Calculations on monoclinic KAg2PSe3S (space group No. 8) with hybrid DFT (HSE06) yield a calculated smallest direct gap of 1.87 eV and a calculated E_gap with SO coupling of 1.48 eV.
With DFT (r2SCAN), we obtain for trigonal Y3Cu2Au (space group No. 164) a product of resistivity and electron mean free path along the least favourable axis of 15.4 ×10⁻¹⁶ Ω m².
Calculations on hexagonal Mg3Ga4Ge2 (space group No. 189) with DFT (r2SCAN) yield a heat of formation of -0.1 eV/atom.
With DFT (r2SCAN), we obtain for tetragonal Ni15Ge4Si (space group No. 123) an avg. Bader charge (Ni) of -0.09 e, an avg. Bader charge (Ge) of 0.23 e and an avg. Bader charge (Si) of 0.46 e.